First-principles data

| Crystal | Space group | Method | Remark | E_form [eV atom⁻¹] |
|---|---|---|---|---|
| Zr4C3P | R-3m, no. 166 | r2SCAN+SOC | - | -1.17 |
| Sc5SeS4 | Immm, no. 71 | r²SCAN | - | -2.07 |
| C4H12Br6O4Ta2 | P-1, no. 2 | rVV10 | - | -0.87 |
| CuZn2P2O8 | P-1, no. 2 | HSE06 | - | -1.99 |
| SrCaSn2O6 | P4/mmm, no. 123 | r²SCAN | - | -2.42 |
| ZrTiC2 | P-3m1, no. 164 | HSE06 | - | -0.95 |
| CaLaIr4As4 | P4/mmm, no. 123 | GGA-PBEsol | - | -0.63 |
| Ru5CoNi2 | I4/mmm, no. 139 | MS2 | doubtful: it includes the strain energy of another functional's geometry | 0.16 |
| Cu6S5Se | R3m | PET-OMAD-S (machine-learned potential) | - | -0.20 |
| PdS2Cl6 | P-1, no. 2 | N12 | doubtful: it includes the strain energy of another functional's geometry | -0.21 |
| Ba4NiAu | C2/m, no. 12 | MACE-MPA-0 (machine-learned potential) | - | -0.23 |
| TiSSe4O12 | P-1, no. 2 | LAK | doubtful: it includes the strain energy of another functional's geometry | -1.10 |
| CaPdIn6 | P4/mmm, no. 123 | r²SCAN | - | -0.37 |
| V2TiSi2C5 | P3m1, no. 156 | GGA-PBEsol | - | 0.04 |
| AgNaAl2Te4 | I-4, no. 82 | AM05 | - | -0.43 |
| Mn6Te5S | R32 | GGA-PBEsol | not the ground state | -0.05 |
| Mn3B | Pnma, no. 62 | LDA | doubtful: it includes the strain energy of another functional's geometry | 0.22 |
| TiCo3Pt5 | Imm2, no. 44 | SevenNet-l3i5 (machine-learned potential) | - | -0.38 |
| In8Al | I4/mmm | PET-OMat-S (machine-learned potential) | - | 0.05 |
| SrPdNiAl5 | Imm2, no. 44 | vdW-DF2 | doubtful: it includes the strain energy of another functional's geometry | -0.58 |
| Co2Ni3PtSn6 | Pm, no. 6 | GGA-PBEsol | - | -0.10 |
| TaCo | P4/nmm, no. 129 | SCAN+rVV10 | doubtful: a missing or small moment may come from starting with too little spin, or none | 0.01 |
| Ti7Ni | I4/mmm | MACE-MPA-0 (machine-learned potential) | - | -0.04 |
| 312 MAX phase Hf3SnC2 | - | r²SCAN | - | -1.01 |
| Hg4S3Te | Pm, no. 6 | GGA-PBEsol | - | -0.16 |
| Sr4Ni3Sb | Pmm2 | r2SCAN+rVV10 | - | -0.23 |
| Sr4PbSeI2 | P2/m, no. 10 | GGA-PBEsol | - | -1.40 |
| K3BAs2 | C2/c, no. 15 | HSE06 | - | -0.40 |
| CaMnWO6 | P312 | r²SCAN | - | -2.55 |
| HfMoSe4 | P-3m1 | r2SCAN+rVV10 | - | -0.94 |
| CuAlF5 | Immm | r²SCAN | - | -2.97 |
| Ag2ZnGeS2Se2 | Fmm2, no. 42 | r²SCAN | - | -0.41 |